Simulation summary

We ran non-SCC DFTB+LJ (tight binding) on C₂₂H₁₄N₂ in P2₁/c, monoclinic (under 2 GPa) and found that its theoretical smallest direct gap is 2.501 eV.

When C₁₀H₈BCl₂N₂ in P1̄, triclinic (under 2 GPa) is calculated with rVV10 (remark: doubtful: the gap is so narrow that the bands may be crossed or inverted), the theoretical smallest direct gap is 0.211 eV.

Experimentally, unstrained Ga2S3 (Cc) has a band gap of 3.2 eV. When digallium trisulfide (Ga₂S₃) in I4₁md, tetragonal (uniaxial strain ∥ [001]: -1%) is calculated with mBJ, the theoretical smallest direct gap is 3.899 eV.

We ran hybrid DFT (HSE06) on Sr₃CaMg₄O₈ in Pm, monoclinic and found that its theoretical smallest direct gap is 4.698 eV.

We ran hybrid DFT (HSE06) on InAl₂Ga₂Sb₃As₂ in Cm, monoclinic and found that its theoretical smallest direct gap is 0.693 eV.

In the lab, Ar (solid, Fm-3m) at ambient pressure shows a band gap of 14.17 eV (exciton absorption spectrum). We ran PBEsol0 on argon (Ar) in Fm3̄m, cubic (under 4 GPa) and found that its theoretical smallest direct gap is 11.42 eV.

We ran hybrid DFT (HSE06) on Mg₂Sn₃O₈ in C2/m, monoclinic and found that its theoretical smallest direct gap is 4.448 eV.

When BaLaCuS2Se in Cmcm is calculated with hybrid DFT (HSE06), the theoretical smallest direct gap is 2.348 eV.

In experiments on unstrained Sc2S3 (Fddd), the band gap is 2.8 eV. When discandium trisulfide (Sc₂S₃) in Fddd, orthorhombic (uniaxial strain ∥ [001]: +0.8%) is calculated with DFT (PBEsol), the theoretical smallest direct gap is 0.834 eV.

We ran HSE06+D3 on C2H6O6 in P21/c (at 6 GPa) and found that its theoretical smallest direct gap is 5.589 eV.

When Zn₂SnGeN₄ in Pmn2₁, orthorhombic ((010) biaxial strain, ε = +2.25%) is calculated with DFT (PBEsol), the theoretical smallest direct gap is 0.487 eV.

When Cd₆TiO₈ in Fm3̄m, cubic (under 6 GPa) is calculated with hybrid DFT (HSE06), the theoretical smallest direct gap is 1.774 eV and the harmonic mean of the directional hole effective masses is 0.804 mₑ.